Simulation summary

Within DFT (r2SCAN), In2Sn4Sr3 [C2/m] is found to have a Sn 5p electron count per atom (filled states) of 3.3 and a Sn 5p-band center vs. EF (occupied states) of -2.35 eV.
Within DFT (r2SCAN), Ag6GaAl [P4/mmm] is found to have an Al 3p electron count per atom (filled states) of 2.6 and an Al 3p-band center vs. EF (occupied states) of -3.55 eV.
CuGaGe2Y2 [Pmm2] was studied in DFT (r2SCAN), where its Y 4d electron count per atom (filled states) equals 2.1, its Y 4d-band center vs. EF (occupied states) equals -2.37 eV, its Cu 3d electron count per atom (filled states) equals 9.7, its Cu 3d-band center vs. EF (occupied states) equals -3.61 eV, its Ga 4s electron count per atom (filled states) equals 1.0 and its Ga 4s-band center vs. EF (occupied states) equals -7.75 eV.
Within DFT (r2SCAN), La2OsO5 [I4/m] is found to have an O 2p electron count per atom (filled states) of 4.8 and an occupied O 2p band centre relative to the VBM of -3.31 eV.
Bi3NbO7 [C2221] was studied in DFT (r2SCAN), where its O 2p electron count per atom (filled states) equals 5.0 and its occupied O 2p band centre relative to the VBM equals -2.96 eV.
Within DFT (r2SCAN), MnRu2 [Cm] is found to have a Mn 3d electron count per atom (filled states) of 5.6, a Mn 3d-band center vs. EF (occupied states) of -2.92 eV, a Ru 4d electron count per atom (filled states) of 7.3 and a Ru 4d-band center vs. EF (occupied states) of -2.99 eV.
Within DFT (r2SCAN), CCsN3O6 [P21/c] is found to have a Cs 5p electron count per atom (filled states) of 6.0, an occupied Cs 5p band centre relative to the VBM of -5.77 eV, a C 2p electron count per atom (filled states) of 1.9, an occupied C 2p band centre relative to the VBM of -2.59 eV, a N 2p electron count per atom (filled states) of 1.8 and an occupied N 2p band centre relative to the VBM of -7.55 eV.
La6RhAg2C [P21/c] was studied in DFT (r2SCAN), where its La 5d electron count per atom (filled states) equals 2.1, its La 5d-band center vs. EF (occupied states) equals -1.63 eV, its La 4f electron count per atom (filled states) equals 0.2, its La 4f-band center vs. EF (occupied states) equals -1.60 eV, its Rh 4d electron count per atom (filled states) equals 8.3 and its Rh 4d-band center vs. EF (occupied states) equals -2.83 eV.
Within DFT (r2SCAN), AuInLaMg2 [I4mm] is found to have a La 5d electron count per atom (filled states) of 2.2, a La 5d-band center vs. EF (occupied states) of -1.78 eV, a La 4f electron count per atom (filled states) of 0.1, a La 4f-band center vs. EF (occupied states) of -1.26 eV, an Au 5d electron count per atom (filled states) of 9.7 and an Au 5d-band center vs. EF (occupied states) of -4.86 eV.
Within DFT (r2SCAN), B2La3N3Rh2 [I4/mmm] is found to have a La 5d electron count per atom (filled states) of 1.5, a La 5d-band center vs. EF (occupied states) of -3.01 eV, a La 4f electron count per atom (filled states) of 0.2, a La 4f-band center vs. EF (occupied states) of -2.52 eV, a Rh 4d electron count per atom (filled states) of 8.2 and a Rh 4d-band center vs. EF (occupied states) of -2.95 eV.
Within DFT (r2SCAN), BaPt4Sn2 [I4/mcm] is found to have a Ba 5p electron count per atom (filled states) of 6.0, a Ba 5p-band center vs. EF (occupied states) of -13.50 eV, a Pt 5d electron count per atom (filled states) of 9.2, a Pt 5d-band center vs. EF (occupied states) of -3.09 eV, a Sn 5s electron count per atom (filled states) of 1.5 and a Sn 5s-band center vs. EF (occupied states) of -8.10 eV.
Within DFT (r2SCAN), Cu4PdYb [F-43m] is found to have a Cu 3d electron count per atom (filled states) of 9.7 and a Cu 3d-band center vs. EF (occupied states) of -3.14 eV.
La2Pd3RhSn4 [P-4m2] was studied in DFT (r2SCAN), where its La 5d electron count per atom (filled states) equals 2.0, its La 5d-band center vs. EF (occupied states) equals -2.24 eV, its La 4f electron count per atom (filled states) equals 0.2, its La 4f-band center vs. EF (occupied states) equals -1.71 eV, its Rh 4d electron count per atom (filled states) equals 8.5 and its Rh 4d-band center vs. EF (occupied states) equals -2.25 eV.
Within r²SCAN+rVV10, CsNaPaS3 [P21/m] is found to have a Cs 5p electron count per atom (filled states) of 6.0, an occupied Cs 5p band centre relative to the VBM of -9.72 eV, a Pa 6d electron count per atom (filled states) of 2.4, a Pa 5f electron count per atom (filled states) of 1.8, an occupied Pa 5f band centre relative to the VBM of -1.29 eV and a S 3p electron count per atom (filled states) of 4.8.
La2Ir7Al12 [P-6] was studied in DFT (r2SCAN), where its La 5d electron count per atom (filled states) equals 2.2, its La 5d-band center vs. EF (occupied states) equals -2.61 eV, its La 4f electron count per atom (filled states) equals 0.2, its La 4f-band center vs. EF (occupied states) equals -1.81 eV, its Ir 5d electron count per atom (filled states) equals 8.2 and its Ir 5d-band center vs. EF (occupied states) equals -3.07 eV.
La4Pt3Sn [Pmm2] was studied in DFT (r2SCAN), where its La 5d electron count per atom (filled states) equals 2.1, its La 5d-band center vs. EF (occupied states) equals -2.38 eV, its La 4f electron count per atom (filled states) equals 0.2, its La 4f-band center vs. EF (occupied states) equals -2.10 eV, its Pt 5d electron count per atom (filled states) equals 9.0 and its Pt 5d-band center vs. EF (occupied states) equals -3.28 eV.
Within DFT (r2SCAN), AgAs4Cu3Sr2 [P-4m2] is found to have a Cu 3d electron count per atom (filled states) of 9.7, a Cu 3d-band center vs. EF (occupied states) of -3.06 eV, an Ag 4d electron count per atom (filled states) of 9.8, an Ag 4d-band center vs. EF (occupied states) of -5.01 eV, an As 4s electron count per atom (filled states) of 1.8 and an As 4s-band center vs. EF (occupied states) of -11.03 eV.
F6H3NSb [C2/c] was studied in r²SCAN+rVV10, where its Sb 5s electron count per atom (filled states) equals 0.6, its occupied Sb 5s band centre relative to the VBM equals -6.60 eV, its Sb 5p electron count per atom (filled states) equals 0.8, its occupied Sb 5p band centre relative to the VBM equals -3.40 eV, its N 2p electron count per atom (filled states) equals 3.7 and its occupied N 2p band centre relative to the VBM equals -5.99 eV.
Within DFT (r2SCAN), AgAl3La3 [C2/m] is found to have an Al 3p electron count per atom (filled states) of 2.2 and an Al 3p-band center vs. EF (occupied states) of -1.82 eV.
AgAuCaSn [F-43m] was studied in DFT (r2SCAN), where its Sn 5p electron count per atom (filled states) equals 3.5 and its Sn 5p-band center vs. EF (occupied states) equals -2.86 eV.
Within DFT (r2SCAN), Au2GaMg4 [R-3m] is found to have an Au 5d electron count per atom (filled states) of 9.8, an Au 5d-band center vs. EF (occupied states) of -5.25 eV, a Ga 4s electron count per atom (filled states) of 1.7, a Ga 4s-band center vs. EF (occupied states) of -6.43 eV, a Ga 4p electron count per atom (filled states) of 3.4 and a Ga 4p-band center vs. EF (occupied states) of -3.01 eV.
C3H3O3F4 [C2/c] was studied in r²SCAN+rVV10, where its C 2p electron count per atom (filled states) equals 1.8, its occupied C 2p band centre relative to the VBM equals -6.57 eV, its H 1s electron count per atom (filled states) equals 0.4, its occupied H 1s band centre relative to the VBM equals -6.74 eV, its O 2p electron count per atom (filled states) equals 4.8 and its occupied O 2p band centre relative to the VBM equals -3.22 eV.
C12H18CuN4O4 [P21] was studied in r²SCAN+rVV10, where its C 2p electron count per atom (filled states) equals 2.7, its occupied C 2p band centre relative to the VBM equals -5.82 eV, its O 2p electron count per atom (filled states) equals 4.9 and its occupied O 2p band centre relative to the VBM equals -4.46 eV.
Within DFT (r2SCAN), In2Ni2Zn [Immm] is found to have an In 5p electron count per atom (filled states) of 2.4 and an In 5p-band center vs. EF (occupied states) of -3.79 eV.